ωB97M-V//ωB97X-D3(BJ) gives the gas-phase ion-pair formation e⁻ + WF5(NEt2) → WF4(NEt2)⁺ + F⁻ + e⁻ (remark: not checked against measurements) a thermochemical threshold energy at 0 K of 8.71 eV.